Computed values

Within r2SCAN+SOC, TiVMn (Imma) is found to have a spin-only magnetisation of 0.07 T.
Within r2SCAN+SOC, NbCo7 (Fm-3m) is found to have a spin-only magnetisation of 1.22 T.